First-principles data

We ran DFT-r2SCAN on BaMg₂O₃ (Immm) and found that its elastic constant (C11) is 176 GPa, its elastic constant (C12) is 108 GPa, its elastic constant (C13) is 70.0 GPa, its elastic constant (C22) is 217 GPa, its elastic constant (C23) is 49.8 GPa and its elastic constant (C33) is 206 GPa.

We ran DFT-r2SCAN on Fe₂GaPd₆ (Fmmm) and found that its elastic constant (C11) is 236 GPa, its elastic constant (C12) is 166 GPa, its elastic constant (C13) is 109 GPa, its elastic constant (C22) is 188 GPa, its elastic constant (C23) is 164 GPa and its elastic constant (C33) is 233 GPa.

We ran DFT-r2SCAN on TiNbB3 (Cmcm) and found that its elastic constant (C11) is 477 GPa, its elastic constant (C12) is 137 GPa, its elastic constant (C13) is 128 GPa, its elastic constant (C22) is 594 GPa, its elastic constant (C23) is 96.8 GPa and its elastic constant (C33) is 615 GPa.

When LaY2SnC (P4/mmm) is calculated with DFT-r2SCAN, the elastic constant (C11) is 170 GPa, the elastic constant (C12) is 44.0 GPa, the elastic constant (C13) is 29.3 GPa, the elastic constant (C33) is 157 GPa, the elastic constant (C44) is 42.9 GPa and the elastic constant (C66) is 69.0 GPa.